First-principles data

CuAlSeTe [Cc], P substituting for Te, 1 in 10 | r2SCAN | lattice parameter a: 8.181 Å | b-axis lattice constant: 8.179 Å | cell parameter along the c axis: 6.996 Å | average of the 4 shortest interatomic distances from the doping site: 2.282 Å | change in average atomic volume: -1.710 %
Sc₅Si₃ [P6₃/mcm], Bi dopant on a Sc site (8-fold site), doped with 10% bismuth | r2SCAN | lattice parameter a: 8.016 Å | cell parameter along the c axis: 5.781 Å | average of the 8 shortest interatomic distances from the doping site: 2.972 Å | change in average atomic volume: 2.350 %